Computed values

According to DFT (r2SCAN), S at the Σ7 (0001) twist grain boundary in hcp Ru (one solute atom per 1.33 nm²) (remark: not checked against measurements) has an E_seg^FS (substitutional site in bulk Ru → most stable site on either fracture surface, negative = bound) of -4.79 eV.